DFT results

ordered Ba0.5Sr1.5Zn4AlSn3 in Fmm2, no. 42
functional: HSE
mixing energy relative to Ba2Zn4AlSn3 and Sr2Zn4AlSn3 in the P-4m2 structure: 1.921 meV atom⁻¹